Computed values

orthorhombic Bi₃InSe₆ (space group Cmc2₁), Sn-for-In substitution, 1 out of 4 by r²SCAN => ΔE_sub 1.11 eV
cubic FeIr₃ (space group Pm3̄m), In-for-Fe substitution, 1 out of 8 by r²SCAN => spin polarisation in the vicinity of the Fermi level 19.27 %
triclinic ZrS₂Br₂ (space group P1̄), isolated sheet, 1-layer-thick film by HISS => computed band gap 2.95 eV
LiYS2 (space group I41/amd), neutral Y vacancy, 32-atom cell, from the pure elements by HSE (remark: doubtful: it includes the strain energy of another functional's geometry) => E_form 10.80 eV
Cu2CdGeSSe3 (space group Cm), (010) surface, 12.0 Å film by HSEsol => computed E_g (direct) 1.584 eV
triclinic Ag₂Zn₂AlGaSe₆ (space group P1) by BEEF-vdW (remark: doubtful: the gap is so narrow that the bands may be inverted) => effective mass of electrons 0.08 m0
tetragonal Pt₉Sn₂Sb (space group P4/mmm), Ir-for-Pt substitution (site 2 of 4), 1 out of 18 by HSE => average DOS within approximately ±0.4 eV of the Fermi level 0.270 states/eV per atom
monoclinic Sn₂CdSeTe₂ (space group C2) by HSE => cell volume per atom 29.2 Å³ per atom
La5Ga2 (space group Ibam), (110) surface, 14.0 Å film by r²SCAN => vacuum work function 2.90 eV
orthorhombic V₆MoWMn₈ (space group Fmmm) by rMS-RPBEl (remark: doubtful: it includes the strain energy of another functional's geometry) => ΔH_f -0.20 eV per atom
cubic RbK₂IrH₆ (space group Fm3̄m), neutral antisite Rb on the K sublattice, 30-atom supercell by r²SCAN => average outward displacement of the defect's nearest neighbors 0.026 Å, maximum host-atom displacement Δr_max 0.048 Å
cubic BaIrGe (space group P2₁3) by r²SCAN-L => average DOS within approximately ±0.4 eV of the Fermi level 0.608 states/eV per atom
ScMoB2 (space group Amm2), (010) surface, 8.1 Å film by r²SCAN => computed band gap 0.00 eV
triclinic Zr₇As₄ (space group P1̄), neutral As-site vacancy (site 3 of 4), 44-site supercell, μ_Zr at the Zr-rich limit by GGA-PBEsol => E_form 1.54 eV
triclinic TaW (space group P1̄) by r²SCAN => a-axis length 5.352 Å, lattice constant b 5.598 Å, unit cell dimension c 9.534 Å, ρ_calc 18.01 g cm⁻³, nearest-neighbor distance averaged over all atoms 2.746 Å, min. internuclear distance 2.716 Å
MgPt7 (space group Fm-3m), Cu substituting for Pt (next to 12 Pt), 1 in 28 by r²SCAN => average DOS within approximately ±0.4 eV of the Fermi level 0.952 states/eV per atom
InGa₄Bi, thin film exposing the (112̄0) face, ~7 Å thick, outermost Ga replaced by Zn by N12 (remark: doubtful) => vacuum work function 3.76 eV
NiAs-type AlAs, Pb-for-Al substitution, 1 out of 18 by HSE => average DOS within approximately ±0.4 eV of the Fermi level 0.158 states/eV per atom
tetragonal Ba₅AgZn₄(110) slab (space group P4/mmm), t_film = 8.5 Å by HSE => average DOS within approximately ±0.2 eV of the Fermi level 0.802 states/eV per atom
trigonal MgCd₃Zn₂S₆ (space group P31m) by MACE-MPA-0+D3(BJ) (machine-learned potential) => bulk modulus B_0 63 GPa
tetragonal HfNbTi₃C₅ (space group I4mm), Y-for-Hf substitution, 1 out of 5 by HSE => average DOS within approximately ±0.4 eV of the Fermi level 0.148 states/eV per atom
trigonal Ta₂VO₆(112̄0) slab (space group P3̄1m), t_film = 5.2 Å by HSE12s => computed band gap 0.97 eV
orthorhombic Sc₂ZrNiCu₂Ga₃ (space group Amm2) by PET-OMat-S (machine-learned potential) (remark: doubtful: it relaxed to a cell whose proportions differ from the given one's by over 8%) => VRH shear modulus G 47.22 GPa, Hill Young's modulus E_H 123.3 GPa, maximum phonon frequency at Γ (simulation cell) 238.0 cm-1, Poisson's ratio (Hill) 0.306, v_L (polycrystal) 5.079 km s⁻¹, aggregate shear-wave velocity V_S 2.686 km s⁻¹
orthorhombic Nb₈Sn₃AuC₄ (space group Imm2) by GGA-PBEsol => ΔH_f -0.54 eV per atom